## hexagonal CuAgBa₂As₂ (P-6m2, #187)
MS1 results
mean atomic volume: 26.6 Å³ per atom

## orthorhombic Ge₃Si₃C₂ (Pmm2, #25), at a pressure of 6 GPa
N12 results
mean atomic volume: 14.7 Å³ per atom

## tetragonal CSi₂ (I4₁/amd, #141)
r2SCAN results
mean atomic volume: 13.1 Å³ per atom

## orthorhombic MnPSe (Pmn2₁, #31)
HSE06 results
mean atomic volume: 14.1 Å³ per atom